{"compound": "Mg2LaZn4", "space_group": "I4/mmm", "method": "DFT (r2SCAN)", "a-axis lattice constant [Å]": 6.958, "cell length c [Å]": 5.598, "calculated density [g/cc]": 5.503, "avg. NN distance r_NN [Å]": 2.723, "minimum interatomic distance [Å]": 2.595}
{"compound": "Ti-Bi compound TiBi", "space_group": "P4/nmm", "system": "ultrathin sheet, 2L", "method": "DFT (r2SCAN)", "work function [eV]": 4.34}